According to r2SCAN+rVV10 with HSE06 band edges, Pnma NaMgF3(001)/P31c Si3N4(10-10) has a valence offset (film less substrate) of -5.46 eV and a conduction offset (film less substrate) of -1.99 eV.
According to r2SCAN+rVV10, Fm-3m TbAs(100) on Fm-3m CaS(100), fit 2 (remark: this method failed a lab check: work of separation) has a work of separation of 0.459 J/m².
According to r2SCAN+rVV10 with HSE06 band edges, Pm-3m TiIr3(100) on Pm-3m SrTiO3(100) (remark: this method failed a lab check: a barrier's change between two metals on one substrate) has an electron barrier of 0.430 eV and a hole barrier of 2.91 eV.
At the r2SCAN+rVV10 with HSE06 band edges level, C2/m Al2O3(100)/P42/mnm GeO2(100) shows a valence offset (film less substrate) of 0.597 eV and a conduction offset (film less substrate) of 3.49 eV.
At the HSE06 with spin–orbit coupling level, the interface of Ga0.5625In0.4375As with Al0.125Ga0.875As0.625Sb0.375 on a (001) InP substrate shows an electron barrier from the first layer into the second of 0.450 eV, a hole barrier from the first layer into the second of -0.269 eV, a calculated first layer's gap of 0.627 eV and a calculated second layer's gap of 0.809 eV.
At the r2SCAN+rVV10 level, P63mc BeO(10-10) with a P63/mmc AuSn(10-11) overlayer shows a shortest distance across of 2.46 Å and an interface dipole of 0.485 eV.
At the r2SCAN+rVV10 with HSE06 band edges level, Fm-3m TiC(100)/I41/amd HfSiO4(110) (remark: this method failed a lab check: a barrier's change between two metals on one substrate) shows an electron barrier of 2.79 eV and a hole barrier of 4.50 eV.
At the r2SCAN+rVV10 level, R-3m RbDyO2(0001) with a R-3m NaLuS2(0001) overlayer, lattice match 2 shows a work of separation of 1.16 J/m², a shortest distance across of 2.28 Å and an interface dipole of 2.27 eV.
At the r2SCAN+rVV10 with HSE06 band edges level, Immm V3B4(112)/P63mc CdSe(10-10) (remark: this method failed a lab check: a barrier's change between two metals on one substrate) shows an electron barrier of -0.228 eV and a hole barrier of 1.69 eV.
According to r2SCAN+rVV10 with HSE06 band edges, Im-3m Ta(100)/Pmc21 AlGaN2(010) [wurtzite (10-10)] (remark: this method failed a lab check: a barrier's change between two metals on one substrate) has an electron barrier of 1.43 eV and a hole barrier of 2.96 eV.
At the r2SCAN+rVV10 level, P42/mnm MgF2(110) with a P42/nmc ZrO2(100) overlayer shows a work of separation of 0.934 J/m², a shortest distance across of 2.04 Å and an interface dipole of -1.14 eV.
According to r2SCAN, Sc5Zr4N10 (C2/m) has a net magnetic moment of 0.00 μB per atom.
At the r2SCAN level, spinel ZnIn2O4 shows a calculated band gap of 1.92 eV.
At the r2SCAN+rVV10 with HSE06 band edges level, Fm-3m SrCl2(110)/Pmc21 ScAlN2(110) [wurtzite (10-10)] shows a valence offset (film less substrate) of -2.02 eV and a conduction offset (film less substrate) of 0.415 eV.
At the r2SCAN+rVV10 level, P63/mmc Mg(10-10) on Pmc21 AlGaN2(010) [wurtzite (10-10)] shows a shortest distance across of 2.01 Å and an interface dipole of -1.02 eV.
According to r2SCAN+rVV10 with HSE06 band edges, Fm-3m NaF(100)/Pmc21 AlInN2(010) [wurtzite (10-10)] has a valence offset (film less substrate) of -4.21 eV and a conduction offset (film less substrate) of 2.11 eV.
According to r2SCAN, PbHf2O6 (P42/mnm, No. 136) has a shear modulus of 86 GPa and a Young's modulus of 226 GPa.
According to r2SCAN+rVV10, R-3c Al2O3(01-12) with a Fm-3m Au(111) overlayer (remark: this method failed a lab check: work of separation) has a work of separation of 0.884 J/m².
At the r2SCAN+rVV10 level, P42/mnm ZnF2(100) with a Fd-3m ScNi2(100) overlayer shows a shortest distance across of 1.96 Å and an interface dipole of -1.58 eV.
According to r2SCAN+rVV10, P42/mmc PtS(112) with a Pm-3m ScPt3(100) overlayer has a shortest distance across of 2.26 Å and an interface dipole of -0.584 eV.
According to r2SCAN+rVV10 with HSE06 band edges, Fm-3m RbCl(100)/Cmcm InI(010), lattice match 2 has a valence offset (film less substrate) of -2.79 eV and a conduction offset (film less substrate) of 2.09 eV.
According to r2SCAN+rVV10, Pnma YAlO3(100) on Cmc21 Si2N2O(110) has a work of separation of 1.84 J/m², a shortest distance across of 1.66 Å and an interface dipole of -0.315 eV.
At the DD-r2SCANH with spin-orbit coupling level, YBiHf2O8 (P1, No. 1) shows an excess of the least direct gap over the band gap by DD-r2SCANH of 0.00 eV.
At the r2SCAN+rVV10 with HSE06 band edges level, Fm-3m Co(100)/F-43m ZnS(100) (remark: this method failed a lab check: a barrier's change between two metals on one substrate) shows an electron barrier of 2.01 eV and a hole barrier of 1.40 eV.